Simulation summary

DFT (r2SCAN) gives a (111) slab of Ru2ZrGa (P4/mmm) a work function of 4.48 eV.